Computed values

r²SCAN run on MgHfFe4 in F-43m, Sc substituting for Hf, 1 in 4 finished: N(E) within ~0.4 eV of EF = 0.782 states/eV per atom, near-EF spin polarization = -51.12 %, total magnetic moment per cell = 33.91 Bohr magnetons, largest local magnetic moment (spin contribution) = 2.496 Bohr magnetons